{"compound": "ordered In0.5Ga0.5Se", "space_group": "P-6m2", "system": "point defect Cd_Ga, 1 in 8", "method": "PBE+D3(BJ)", "unit-cell parameter a [Å]": 3.932, "c-axis lattice parameter [Å]": 16.00, "average distance from the dopant site to its 4 nearest neighbors [Å]": 2.607, "relative change in volume per atom [%]": 0.023}
{"compound": "CoCu2Al", "space_group": "R-3m", "system": "neutral Cu vacancy, 36-atom cell, from the pure elements", "method": "vdW-DF-C09", "remark": "doubtful: it includes the strain energy of another functional's geometry", "formation energy E_f [eV]": 1.41}
{"compound": "2H-tin(IV) sulfide", "system": "2D sheet, 4 layers", "method": "rVV10", "conduction band minimum below the vacuum level [eV]": 5.54, "observed": "SnS2 (P-3m1): electron affinity = 4.2 eV"}
{"compound": "In2AlP3", "space_group": "P-3m1", "system": "neutral point defect v_P (next to 6 In), 24-atom cell, from the pure elements", "method": "RPBE", "remark": "doubtful: it includes the strain energy of another functional's geometry", "formation energy E_f [eV]": -0.27}
{"compound": "wurtzite indium(III) nitride", "space_group": "P6_3mc", "system": "(10-10) surface, 12.3 Å film", "method": "DFT-PBEsol", "ionization potential [eV]": 5.16}
{"compound": "BaSrZrTiO6", "space_group": "Pmmm", "method": "revPBE", "me* [m_0]": 0.63}
{"compound": "beta-germanium(IV) nitride", "space_group": "P6_3/m", "method": "HSE06@PBE", "calculated minimum vertical band gap [eV]": 3.128}
{"compound": "A15 Mo3Ge", "method": "DFT (LDA)", "DOS within ~0.4 eV of EF [states/eV per atom]": 0.515}
{"compound": "ZrTi3N4Cl4", "space_group": "Cmm2", "system": "2D sheet, 2 layers", "method": "DFT (LDA)", "calculated minimum vertical band gap [eV]": 0.473}
{"compound": "Ti4AgCu", "space_group": "P4/mmm", "system": "(110) surface, 6.2 Å film", "method": "CHGNet 0.3.0 (machine-learned potential)", "surface energy per unit area [J/m^2]": 1.15}
{"compound": "La2ThIr3Cd3", "space_group": "Amm2", "method": "DFT-r2SCAN", "ΔHf [eV atom⁻¹]": -0.63}
{"compound": "VSnS4", "space_group": "C2/m", "system": "2D sheet, 2 layers", "method": "r²SCAN+D3(BJ)", "conduction band minimum below the vacuum level [eV]": 6.33}
{"compound": "WMo2Si6", "space_group": "C222", "system": "(001) surface, 19.7 Å film", "method": "optB86b-vdW", "WF [eV]": 4.38}
{"compound": "alpha-Bi2SeO5", "space_group": "Aem2", "system": "neutral O vacancy (site 4 of 6), 32-atom cell", "method": "HSE06@PBE", "calculated widest gap in the density of states around EF [eV]": 2.595, "calculated energy gap between occupied and unoccupied states [eV]": 2.595}
{"compound": "SrCo2As2", "space_group": "I4/mmm", "system": "(101) surface, 7.5 Å film", "method": "vdW-DF-cx", "remark": "doubtful: it includes the strain energy of another functional's geometry", "surface energy per unit area [J/m^2]": 1.26}
{"compound": "BAs (boron arsenide)", "system": "2D sheet", "method": "DFT-HSE06", "conduction band minimum below the vacuum level [eV]": 4.01}
{"compound": "alpha-tin", "system": "(001) surface, 8.2 Å film, hydrogen-capped", "method": "DFT-PBEsol", "ionization potential [eV]": 4.97}
{"compound": "Mg3P2O8", "space_group": "R-3m", "method": "DFT-PBEsol", "maximum zone-centre vibrational frequency of the computational cell [1/cm]": 1172}
{"compound": "ScGe2SbTe5", "space_group": "P3m1", "system": "point defect As_Te (next to 3 Sb), 1 in 20", "method": "rVV10", "unit-cell parameter a [Å]": 4.240, "c-axis lattice parameter [Å]": 17.54, "average distance from the dopant site to its 3 nearest neighbors [Å]": 2.780, "relative change in volume per atom [%]": -0.515}
{"compound": "BeZnO2", "space_group": "P3m1", "system": "point defect Al_Zn, 1 in 9", "method": "PBEsol+D3", "calculated widest gap in the density of states around EF [eV]": 2.235, "calculated energy gap between occupied and unoccupied states [eV]": 0.000}
{"compound": "Ti3NbB4", "space_group": "Pm", "system": "under -2.4% of biaxial strain in the (010) plane (on the ordered crystal's own axes)", "method": "DFT-PBE", "DOS within ~0.4 eV of EF [states/eV per atom]": 0.476}
{"compound": "β-iron monoboride", "space_group": "Pnma", "system": "(001) surface, 8.0 Å film", "method": "PET-OMat-S (machine-learned potential)", "surface energy per unit area [J/m^2]": 2.84}
{"compound": "Be6MnFeCo2Zn6", "space_group": "I-42m", "method": "DFT (LDA)", "total magnetic moment per atom [μB per atom]": 0.21}
{"compound": "rutile-type silicon dioxide", "system": "neutral point defect O_i, 24-atom cell, Si-rich", "method": "DFT (LDA)", "remark": "doubtful: it includes the strain energy of another functional's geometry", "formation energy E_f [eV]": 9.05}